At the LAK on r2SCAN geometries level, a Ga atom (neighbours O at 1.83, 1.84 and 1.86 Å; nearest metal Ga at 3.11 Å; 2.56 Å from the defect) with the most spin in its sphere at an O vacancy holding one H (charge 0; as H on metal; the missing O was bonded to 3 Ga; nearest metals Ga at 1.6 Å, Ga at 2.2 Å, Ga at 2.6 Å, Ga at 2.8 Å and Ga at 3.1 Å) in amorphous indium-gallium oxide (1:2 In:Ga) (remark: not checked against measurements; a learned potential made the glass; the isotropic part lacks core polarization; this form is never the stable one in HSE06) shows a ⁶⁹Ga isotropic hyperfine coupling constant of 1434 MHz, a ⁶⁹Ga hyperfine tensor eigenvalue closest to zero of 1373 MHz, an intermediate-magnitude ⁶⁹Ga A-tensor principal component of 1377 MHz and a largest-magnitude principal value of the ⁶⁹Ga hyperfine tensor of 1553 MHz.
At the RPBE on r2SCAN geometries level, the recoil ejection of H2O from the surface of rearranged form of bare monoclinic HfO2(001), then modified (added HCl: 11.4 per nm²) (COM kick to H2O along the outward normal, 1 O-Hf bond to slab, group's O at depth 2.31 Å from topmost atom, A_cell = 1.06 nm², T = 0 K) (remark: not checked against measurements) shows an unrelaxed removal energy of neutral H2O (all atoms fixed) of 1.13 eV.
At the HSE06-D3(BJ)//r2SCAN+rVV10 level, the reaction N-H* + GeH4 → N-GeH3* + H2 (first ligand exchange) on β-phase Si3N4(0001) at coverages of 6.0 NH2 nm⁻² and 6.0 NH nm⁻² (calculated in a cell of 1.50 square nanometers) shows a theoretical band gap of the thin slab before the reaction step (surface states included) of 4.14 eV, an E_HOMO (slab, vs. vacuum, before reaction) of -4.86 eV, a vacuum-referenced LUMO level of the slab prior to the reaction of -0.73 eV, a theoretical energy gap of the thin slab including surface states at the reaction's saddle point of 3.85 eV, a theoretical post-reaction bandgap of the thin slab with surface states included and any volatile product desorbed of 4.22 eV and an E_HOMO (slab, vs. vacuum, after reaction, any gas product removed) of -5.04 eV.
According to r²SCAN, an O atom (bonded to 2 In, 1 Ga and 1 Zn; 3.50 Å from the defect) at interstitial H (charge +1; as a hydroxyl; nearest metals Ga at 2.4 Å, In at 2.6 Å, Ga at 2.6 Å, In at 2.9 Å and In at 2.9 Å) in a-InGaZnO (In:Ga:Zn = 3:1:1) (remark: not checked against measurements; a learned potential made the glass; without the cell's charged background, about 0.2 eV higher per unit of positive charge; with the core hole its sign may differ) has an initial-state ΔBE(O 1s) vs. the O mean in the defect-free film of -0.26 eV and an initial-state O 1s core-level binding energy shift relative to the same atom in the defect-free structure of 0.07 eV.
According to GGA-PBEsol, adsorbed atomic C on the (100) surface of TiN (Fm-3m) (unreconstructed, with the step along [010], on the vicinal (501) surface with terraces 10.5 Å wide, one C per 8.4 Å of step, with C in the terrace's middle, bonded to 1 N of the terrace) (remark: not checked against measurements; the surface rearranges with the guest at the step, so a lower structure may exist) has a ΔE vs. lowest-energy terrace site of 0.02 eV.
According to r2SCAN + T-matrix and Boltzmann transport, a Ca atom occupying a C lattice site (Ca(C)) in 3C-carborundum (q = +2, Ca relaxed off-site, no electron–phonon scattering, defect density 1e20 cm⁻³) (remark: this method missed its lab check on dopants that give free carriers; the defect's scattering is probably a little low; may not be converged in the phonon mesh) has a phonon thermal conductivity at room temperature with defect-induced force-constant changes but no mass difference of 205 W m⁻¹ K⁻¹.
At the r2SCAN+rVV10 level, initially clean Al(100) after adsorption of 0.8 Br atoms per nm² (simulation cell with a 1.27 nm² cross-section parallel to the surface) (remark: from a provisional projection) shows a mean ICOHP of the intact Al–Al back bonds before modification, for surface Al bonded to 1 Br of the added atoms of -2.06 eV and a mean ICOHP of the intact Al–Al back bonds after modification, for surface Al bonded to 1 added Br of -1.86 eV.
At the binary-encounter-Bethe (BEB) theory on G0W0 levels//ωB97X-D3(BJ) level, gaseous Sb(SiH3)2 (name: bis(silyl)antimony) (remark: not checked against measurements) shows a total ionization cross section at an incident electron energy of 70 eV of 14.6 Å², a total ionization cross section at an incident electron energy of 100 eV of 13.3 Å², a total ionization cross section at an incident electron energy of 200 eV of 9.47 Å², a total ionization cross section at an incident electron energy of 500 eV of 5.13 Å² and a total ionization cross section at an incident electron energy of 1000 eV of 3.00 Å².
At the RPBE on rescaled r2SCAN geometries level, interstitial S in AuAl2 (Fm-3m) (most stable site, S takes a site of Au and pushes that atom out, S next to 4 Al, host Au displaced off the lattice sites, S taken from S2 gas) (remark: not checked against measurements; the lowest interstitial has a host atom off its site, which may take a high barrier to reach; in the undisturbed crystal it would dissolve less, bind to vacancies more strongly and perhaps move faster) shows an energy of solution ΔE_sol (ZPE not included) of 1.39 eV and a dissolution energy with r2SCAN zero-point correction of 1.40 eV.
At the r2SCAN+rVV10 level, the band of the bend of CH bonded to two C and Hf (mixed with the C-C stretch of CH bonded to two C and Hf; the 4th highest in wavenumber of 6 such; 2 modes per cell) at the reacting site after the step HfCp(NMe2)3 → Hf(C5H5)(NMe2)2* + NMe2* on bare Si(100), with buckled dimers (p(2×2)) (1.2 nm² cell) (remark: the product may have lower forms) shows a lowest harmonic normal-mode frequency within the band of 1028 cm^-1 and a harmonic wavenumber of the highest mode in the band of 1035 cm^-1.
At the PBE0-D3(BJ)//ωB97X-D3(BJ) (ωB97X-V for some structures) level, a reaction intermediate of MoHCl4 + BH3 → MoH2Cl3 + BH2Cl (ligand exchange, gas phase) (doublet, with both the old and the new bonds, off the path) (remark: not checked against measurements) shows a H_rel (298 K, separated reactants as zero) of -99.9 kJ mol⁻¹.
According to r2SCAN on HSE06 geometries, C on O's site next to Ga on Hf's site in HfZrO4 (Pc) (polar orthorhombic phase, Hf and Zr in alternate (001) planes, charge 0, spin 1/2, on the O site with 2 Hf and 1 Zr at a mean 2.11 Å, about C1 symmetry, nucleus: C with 1 O at 1.44 Å, 1 Ga at 1.90 Å and 1 Zr at 2.31 Å, part of the defect and with the most spin) (remark: this charge is never the stable one; in a test radical the isotropic part was over 25% off the all-electron value) has a ¹³C Fermi contact term a of 166 MHz and a dipolar part of the ¹³C hyperfine interaction, (A∥ − A_iso)/2 of 72.2 MHz.
At the BEEF-vdW on rev-vdW-DF2 geometries level, an ordered monolayer of the sulfonic acid C4H10O3S (R-SO3H → RSO3* + ½ H2, R = butyl) on clean Cu(100) (4.51 × 10¹⁴ molecules/cm², 2 per cell) (remark: this kind of calculation missed its lab check; such changes were mostly too negative) shows a change in work function after coating (Δφ) of -1.01 eV.
According to one-shot HSE06 on r2SCAN+rVV10 orbitals and geometries, a vacuum-separated Hf0.5Zr0.5O2 (-111) slab containing 6 cation layers and constructed from the monoclinic structure (space group P21/c) (Nd-doped on Hf sites, 2 Nd and 1 O vacancy per 44 Å² cell, Hf and Zr alternating by plane, bare, dopants in the second cation layer) (remark: not checked against measurements; includes a move of the O vacancy to the surface; the k-mesh can miss a band edge; 4f levels left out) has a vacuum level on the side nearer the dopants minus the valence band edge energy of 7.41 eV, an ionization energy (IE) on the side opposite the dopants of 7.57 eV, a χ (dopant-side surface) of 2.16 eV, a surface electron affinity on the side of the slab furthest from the dopant atoms of 2.32 eV and a theoretical band gap (counting any surface states) of 5.2 eV.
According to r2SCAN-D4/SMD//B3LYP-D4, Ti–O bond cleavage in Ti(OH)3-OTi(OH)3 (a cluster model of TiO2) by HCl in aqueous solution (explicit solvation by 3 extra waters, 1 molar etchant in preassociated form, bond from metal to entering group formed first) (remark: this method missed its lab check; the metal has fewer neighbors than in many solids, so may react far more easily than its film; the metal may hold too few waters; ωB97M-V's barriers on metals are below measured ones; forms with a further bridge, which can be much lower, were left out) has a log10 k (Eyring, per bond, k in s⁻¹, 25 °C, 1 M preassociated etchant) of 3.1.
According to ωB97M-V/SMD//B3LYP-D4, the second intermediate in the cleavage of the Ta–O bond of the Ta2O5 cluster model TaO(OH)2-OTaO(OH)2 by HF2⁻ in aqueous solution (no further explicit waters, etchant at 1 mol/L, a path on which the metal first binds the new group; at this point: with the bond whole and a new group other than water on the metal) has a Wiberg index of the scissile Ta–O bond to the leaving group of 0.65, a charge of the central Ta in Knizia's intrinsic atomic orbital scheme of 1.95 e and an IAO partial charge of the leaving oxygen atom of -0.84 e.